Calculated properties

[DFT (r2SCAN)] MgGa₂Ge₂O₈ (No. 64): average electron effective mass = 0.30 m_0
[r2SCAN+rVV10] Ag₃SbI₆ (No. 146): formation energy from the elements = -0.27 eV per atom